Simulation summary

[DFT-r2SCAN] RuSi (ruthenium silicide) (space group P-6m2): total magnetic moment per atom = 0.00 Bohr magnetons per atom
[DFT-r2SCAN] Rh2B (rhodium boride) (space group Pnnm): mean atomic volume = 11.9 A^3/atom
[DD-r2SCANH with spin-orbit coupling] BiSbS3 (space group C2/m): DD-r²SCANH direct–fundamental gap difference E_g,dir − E_g = 0.20 eV
[DFT-r2SCAN] intermetallic ScHgPb (space group F-43m): ρ = 9.41 g cm⁻³, ΔE vs. competing phases = 217 meV/atom, cohesive energy of the solid = 2.57 eV/atom, DOS at E_F = 0.75 per eV per atom